When monoclinic Ir4Zr7Y3 in C2/m, monoclinic is calculated with r²SCAN, the n(Y 4d) per atom summed over filled states is 1.9, the mean energy of the filled yttrium 4d states measured from the Fermi level is -1.89 eV, the n(Zr 4d) per atom summed over filled states is 3.1, the mean energy of the filled zirconium 4d states measured from the Fermi level is -1.98 eV, the n(Ir 5d) per atom summed over filled states is 8.0 and the mean energy of the filled iridium 5d states measured from the Fermi level is -3.09 eV.
We ran r²SCAN on tetragonal Pt2DyGe2 in P4/nmm, tetragonal and found that its n(Ge 4p) per atom summed over filled states is 2.9 and its mean energy of the filled germanium 4p states measured from the Fermi level is -4.25 eV.